Simulation summary

Q: What does r²SCAN give for ordered Hf<sub>0.5</sub>Zr<sub>0.5</sub>Ge (space group R-3m)?
A: The energy of formation is -0.8 eV/atom.

Q: What does r²SCAN+U+rVV10 give for ungemachite (K<sub>3</sub>Na<sub>8</sub>Fe(NO<sub>3</sub>)<sub>2</sub>(SO<sub>4</sub>)<sub>6</sub>·6H<sub>2</sub>O)?
A: The energy of formation is -1.6 eV/atom.

Q: What does r²SCAN+rVV10 give for KPdCl<sub>3</sub> (space group C2/m)?
A: The energy of formation is -1.3 eV/atom.

Task: estimate the r²SCAN result for Ba6Cu11F34 (space group P-1).
Answer: energy of formation -2.7 eV/atom

Q: What does r²SCAN give for CaYIrO<sub>6</sub> (space group P-31c)?
A: The energy of formation is -2.1 eV/atom.

Task: estimate the r²SCAN result for La<sub>2</sub>Ni<sub>4</sub>InGe<sub>3</sub> (space group P-4m2).
Answer: energy of formation -0.6 eV/atom

Task: estimate the r²SCAN result for Pb<sub>4</sub>VO<sub>5</sub>(BO<sub>3</sub>) (space group P2<sub>1</sub>/c).
Answer: energy of formation -1.9 eV/atom

Q: What does r²SCAN give for PdAuZnGa (space group F-43m)?
A: The energy of formation is -0.4 eV/atom.

Q: What does r²SCAN+rVV10 give for Ca3GeBr8 (space group R-3m)?
A: The energy of formation is -1.9 eV/atom.

Q: What does r²SCAN give for Na<sub>3</sub>CrNp<sub>2</sub>S<sub>6</sub> (space group C2/m)?
A: The energy of formation is -1.7 eV/atom.

Task: estimate the r²SCAN+rVV10 result for Tl<sub>3</sub>PbCl<sub>5</sub> (space group P4<sub>1</sub>).
Answer: energy of formation -1.3 eV/atom

Q: What does r²SCAN give for Y<sub>3</sub>Ga<sub>5</sub>HfO<sub>14</sub> (space group P321)?
A: The energy of formation is -2.9 eV/atom.

Q: What does r²SCAN give for BaWN<sub>3</sub> (space group P1)?
A: The energy of formation is -0.8 eV/atom.

Q: What does r²SCAN give for Mg2Al3 (space group R-3m)?
A: The energy of formation is 0.1 eV/atom.

Q: What does r²SCAN+rVV10 give for Na<sub>3</sub>BaAs<sub>2</sub> (space group Immm)?
A: The energy of formation is -0.8 eV/atom.

Q: What does r²SCAN+rVV10 give for Cs2TiSe4 (space group C2/m)?
A: The energy of formation is -1.3 eV/atom.

Task: estimate the r²SCAN result for Y<sub>2</sub>Pd<sub>3</sub>Si<sub>5</sub> (space group Ibam).
Answer: energy of formation -0.8 eV/atom

Q: What does r²SCAN give for SrRh<sub>6</sub>Sn<sub>6</sub> (space group Immm)?
A: The energy of formation is -0.5 eV/atom.

Task: estimate the r²SCAN result for La<sub>2</sub>ScIn (space group P2<sub>1</sub>/m).
Answer: energy of formation -0.3 eV/atom

Q: What does r²SCAN give for AgBi2InS5 (space group Cmc21)?
A: The energy of formation is -0.4 eV/atom.

Q: What does r²SCAN+rVV10 give for Sn<sub>3</sub>Te<sub>2</sub>I<sub>2</sub> (space group C2/m)?
A: The energy of formation is -0.4 eV/atom.

Task: estimate the r²SCAN+rVV10 result for Zn₂AuTe₃ (space group Cc).
Answer: energy of formation -0.3 eV/atom

Task: estimate the r²SCAN+rVV10 result for Rb3KCaCl6 (space group R-3c).
Answer: energy of formation -2.5 eV/atom

Q: What does r²SCAN+rVV10 give for C<sub>16</sub>H<sub>24</sub>N<sub>6</sub>O<sub>10</sub> (space group P-1)?
A: The energy of formation is -0.4 eV/atom.

Q: What does r²SCAN give for VCr<sub>5</sub> (space group Cmmm)?
A: The energy of formation is 0.0 eV/atom.

Task: estimate the r²SCAN+rVV10 result for NbOI<sub>2</sub>Br (space group C2).
Answer: energy of formation -1.3 eV/atom

Task: estimate the r²SCAN+rVV10 result for RbAuBr<sub>2</sub>Cl (space group C2/m).
Answer: energy of formation -1.1 eV/atom

Task: estimate the r²SCAN+rVV10 result for Hg3ZrS2Cl6 (space group P-3m1).
Answer: energy of formation -1.2 eV/atom

Task: estimate the r²SCAN result for PdAuIn<sub>4</sub> (space group P4/mmm).
Answer: energy of formation -0.4 eV/atom

Task: estimate the r²SCAN+U result for Na<sub>2</sub>Co(PO<sub>4</sub>)F (space group P6<sub>3</sub>/m).
Answer: energy of formation -2.4 eV/atom

Task: estimate the r²SCAN result for Ba2NbOS3 (space group Immm).
Answer: energy of formation -2.2 eV/atom

Q: What does r²SCAN give for BaSr<sub>2</sub>Pt<sub>2</sub> (space group P4/mbm)?
A: The energy of formation is -0.7 eV/atom.